Calculated properties

Task: estimate the BEEF-vdW on rev-vdW-DF2 geometries result for an ordered monolayer of the carboxylic acid C12H24O3 (R-COOH → RCOO* + ½ H2, R = 11-hydroxyundecyl) on clean Au(111) (grafting density 3.92 molecules/nm², 2 per simulation cell) (remark: not checked against measurements; without the herringbone reconstruction).
Answer: reaction energy per molecule relative to the uncoated surface and gas-phase molecules (negative = favorable) -0.07 eV and work function of the unfunctionalized surface 5.39 eV

Q: What does rev-vdW-DF2 give for an ordered monolayer of the silanetriol C4H12O3Si (O-H* + R-Si(OH)3 → O-Si(OH)2R* + H2O, R = butyl) on 4H-SiC (0001) bearing a single OH on each uppermost Si atom (grafting density 4.07 molecules/nm², 1 per simulation cell) (remark: not checked against measurements; on the hexagonally stacked one of this polytype's two terraces; the silanes aren't cross-linked)?
A: The reaction energy per molecule relative to the uncoated surface and gas-phase molecules (negative = favorable) is -0.63 eV and the monolayer formation energy per unit area from the uncoated surface and the gas (negative if favourable) is -2.6 eV/nm².

Q: What does rev-vdW-DF2 give for an ordered monolayer of the amine C6H7N (R-NH2 → RNH2*, R = phenyl) on clean Cu(100) (grafting density 4.51 molecules/nm², 2 per simulation cell) (remark: not checked against measurements; not every molecule is bonded to the surface)?
A: The reaction energy per molecule relative to the uncoated surface and gas-phase molecules (negative = favorable) is -0.90 eV and the monolayer formation energy per unit area from the uncoated surface and the gas (negative if favourable) is -4.1 eV/nm².

Q: What does rev-vdW-DF2 give for an ordered monolayer of the sulfonic acid C12H26O3S (R-SO3H → RSO3* + H*, R = dodecyl, H* on a surface anion) on bare rutile TiO2(110) (grafting density 2.61 molecules/nm², 1 per simulation cell) (remark: not checked against measurements; sensitive to the slab's thickness)?
A: The reaction energy per molecule relative to the uncoated surface and gas-phase molecules (negative = favorable) is -3.03 eV and the monolayer formation energy per unit area from the uncoated surface and the gas (negative if favourable) is -7.9 eV/nm².

Task: estimate the optB88-vdW on rev-vdW-DF2 geometries result for an ordered monolayer of the phosphonic acid C2H7O3P (R-PO(OH)2 → RPO3H* + H*, R = ethyl, H* on a surface anion) on clean wurtzite ZnO(10-10) (grafting density 2.98 molecules/nm², 1 per simulation cell) (remark: not checked against measurements).
Answer: reaction energy per molecule relative to the uncoated surface and gas-phase molecules (negative = favorable) -3.64 eV